crystal & space group & functional & remark & result \\
\hline
CuInClBr & Amm2 & rev-vdW-DF2 & doubtful & orientationally averaged effective hole mass (harmonic average) 0.875 m_0 \\
ordered Zr$_{0.5}$Hf$_{0.5}$MoSi$_2$ & Pmm2 & PBE & - & formation energy -0.3 eV per atom \\